Calculated properties

According to r2SCAN on r2SCAN+rVV10 geometries, a Cl atom (bonded to Al) of intact adsorbed AlCl3 on bare Cu(111) (coverage 1.14 per nm²) has a ground-state QTAIM charge of Cl of -0.79 e, a Bader charge on Cl in the core-hole state, including the charge of the hole of -0.05 e and an adsorbate Bader electron gain in the core-hole state (overstates charge transfer) of 0.55.

According to r2SCAN on r2SCAN+rVV10 geometries, a Cl atom (bonded to Al; accepting an H bond from O) of intact adsorbed AlCl on α-cristobalite SiO2(101) with 4.9 single silanols per nm² (coverage 0.61 per nm²) (remark: at best metastable, as a reacted form is lower) has a ground-state QTAIM charge of Cl of -0.83 e, a Bader charge on Cl in the core-hole state, including the charge of the hole of -0.03 e and an adsorbate Bader electron gain in the core-hole state (overstates charge transfer) of 0.15.

According to r2SCAN on r2SCAN+rVV10 geometries, a Cl atom (bonded to Hf; one of 4 alike) of intact adsorbed HfCl4 on amorphous Al2O3 with 7.2 F per nm² (coverage 0.90 per nm²) (remark: one small patch, and a learned potential made the glass; the surface is metastable, as it has a lower form; at best metastable, as a reacted form is lower) has a ground-state QTAIM charge of Cl of -0.61 e, a Bader charge on Cl in the core-hole state, including the charge of the hole of 0.09 e, an adsorbate Bader electron gain in the core-hole state (overstates charge transfer) of 0.12 and a range of initial-state Cl 2p3/2 core-level shifts among like atoms (max − min) of 0.45 eV.

At the r2SCAN on r2SCAN+rVV10 geometries level, a surface Cl atom (bonded to In of the adsorbate; 2.6 Å above the adsorbate-free surface's top heavy atom) beside reacted InMe3 (split into C2H6ClIn (with Cl from the slab, with no bond to the surface) and CH3 (on Si)) on silicon (100) surface in the 2×1 reconstruction with one chlorine atom bonded to each dimer atom (θ = 0.85 nm⁻²) (remark: other products may be lower) shows a ground-state QTAIM charge of Cl of -0.66 e and a Bader charge on Cl in the core-hole state, including the charge of the hole of 0.07 e.

According to r2SCAN on r2SCAN+rVV10 geometries, a Cl atom (in Cl3Ta; bonded to Ta, and to Mo of the surface) of reacted TaCl5 (split into Cl3Ta (on Mo) and 2 × Cl (on Mo)) on bare Mo(110) (coverage 0.89 per nm²) (remark: other products may be lower) has a ground-state QTAIM charge of Cl of -0.61 e, a Bader charge on Cl in the core-hole state, including the charge of the hole of -0.07 e and an adsorbate Bader electron gain in the core-hole state (overstates charge transfer) of 0.73.

According to r2SCAN on r2SCAN+rVV10 geometries, a Cl atom (in Cl3Ti; bonded to Ti, and to Ru of the surface; one of 2 alike) of the adsorbed product of the step TiCl4 → TiCl3* + Cl* on pristine Ru(0001) (θ = 0.99 nm⁻²) (remark: the product may have lower forms) has a ground-state QTAIM charge of Cl of -0.61 e, a Bader charge on Cl in the core-hole state, including the charge of the hole of -0.04 e, an adsorbate Bader electron gain in the core-hole state (overstates charge transfer) of 0.62 and a range of initial-state Cl 2p3/2 core-level shifts among like atoms (max − min) of 0.07 eV.

According to r2SCAN on r2SCAN+rVV10 geometries, a Cl atom (bonded to Ir of the surface) of reacted HCl (split into Cl (on Ir) and H (on Ir)) on Ir(111), with a quarter layer of O in fcc hollows (2×2) (coverage 0.98 per nm²) (remark: other products may be lower) has a ground-state QTAIM charge of Cl of -0.37 e, a Bader charge on Cl in the core-hole state, including the charge of the hole of 0.07 e and an adsorbate Bader electron gain in the core-hole state (overstates charge transfer) of 0.56.

According to r2SCAN on r2SCAN+rVV10 geometries, a Cl atom (in Cl4Mo; bonded to Mo, and to Hf of the surface; Cl-Mo 2.61 Å, Cl-surface Hf 2.57 Å) of the adsorbed product of the step O-H* + MoCl5 → O-MoCl4* + HCl on hydroxylated monoclinic HfO2(-111), with 2.3 terminal OH and 2.3 bridging OH per nm² (coverage 0.76 per nm²) (remark: the product may have lower forms) has a ground-state QTAIM charge of Cl of -0.64 e, a Bader charge on Cl in the core-hole state, including the charge of the hole of 0.04 e and an adsorbate Bader electron gain in the core-hole state (overstates charge transfer) of 0.28.

According to r2SCAN on r2SCAN+rVV10 geometries, a Cl atom (bonded to B; one of 3 alike) of intact adsorbed BCl3 on amorphous Si3N4 with 4.3 NH2 and 4.3 NH per nm² (coverage 0.86 per nm²) (remark: one small patch, and a learned potential made the glass; the surface is metastable, as it has a lower form) has a ground-state QTAIM charge of Cl of -0.73 e, a Bader charge on Cl in the core-hole state, including the charge of the hole of 0.03 e, an adsorbate Bader electron gain in the core-hole state (overstates charge transfer) of 0.13 and a range of initial-state Cl 2p3/2 core-level shifts among like atoms (max − min) of 0.36 eV.

At the r2SCAN on r2SCAN+rVV10 geometries level, a Cl atom (in Cl3Si; bonded to Si; Cl-Si 1.98 Å; one of 2 alike) of reacted SiCl4 (split into Cl3Si (on F) and Cl (on Al)) on (0001) surface of AlN with three fluorine atoms for every four outermost aluminum atoms (θ = 1.00 nm⁻²) (remark: the slab has an unscreened polarization field; other products may be lower) shows a ground-state QTAIM charge of Cl of -0.67 e, a Bader charge on Cl in the core-hole state, including the charge of the hole of 0.09 e, an adsorbate Bader electron gain in the core-hole state (overstates charge transfer) of 0.11 and a range of initial-state Cl 2p3/2 core-level shifts among like atoms (max − min) of 0.09 eV.

At the r2SCAN on r2SCAN+rVV10 geometries level, a Cl atom (bonded to Si, and to Ni of the surface; one of 2 alike) of intact adsorbed SiCl4 on clean NiSi(010) slab (Miller indices referred to the Pnma cell with b shortest) (θ = 0.89 nm⁻²) (remark: the thin slab distorts; the surface is metastable, as it has a lower form; at best metastable, as a reacted form is lower) shows a ground-state QTAIM charge of Cl of -0.65 e, a Bader charge on Cl in the core-hole state, including the charge of the hole of -0.06 e and an adsorbate Bader electron gain in the core-hole state (overstates charge transfer) of 0.55.